Boltzmann equation in the hybrid HSE06 predicts that LaCrTeO6 (P-31c) (temperature: 300) (remark: without scattering by spins) has a direction-averaged lattice thermal conductivity κ$_{lat}$ at 300 K from the HSE06 phonon BTE of 8.33 W/mK, a lowest directional lattice thermal conductivity at 300 K from the Boltzmann transport equation with HSE06 of 6.55 W/mK and a κ$_{ph}$ anisotropy ratio (max/min, 300 K, HSE06-BTE) of 1.41.